Simulation summary

Calculations on a single Mg adatom on Zn(0001) with RPBE (remark: the same calculation in r2SCAN+rVV10 missed its lab check on metal adatoms) yield an atomic adsorption energy with respect to the isolated atom (negative means binding) of -0.372 eV. With r2SCAN+rVV10, we obtain for the band of the C-O stretch of CO bonded to Ru (one mode per cell) at the reacting site after the step Ni(CO)4 → Ni(CO)3* + CO* on clean Ru(0001) (cell area 1.0 nm²) (remark: not checked against measurements; the product may have lower forms) an infrared intensity per cell for polarization perpendicular to the surface of 100 km/mol.